First-principles data

According to DD-PBE0, C6H10Br2HgN2S4 (P-1) has a calculated band gap of 5.16 eV.
At the hybrid DFT (HSE06) level, CdHgZn2S4 (#6) (cell parameters taken from CdHgZn2Se4) shows a calculated band gap of 1.56 eV.
According to HSE06+D3(BJ), C10Br22 (P-1) (remark: doubtful: the cells may differ in a second way, such as a distortion that only some of them made, so their differences needn't come from the stated change) has a calculated band gap of 0.00 eV.
At the HSEsol level, CoPtRu2Si5 (#156) shows a calculated band gap of 0.00 eV.